[r2SCAN meta-GGA] BaCu(TeO3)2 (space group C2/c): elastic constant C44 = 34.0 GPa, elastic constant C55 = 22.6 GPa, elastic constant C66 = 12.0 GPa, elastic constant C15 = -9.9 GPa, elastic constant C25 = -4.6 GPa, elastic constant C35 = -11.7 GPa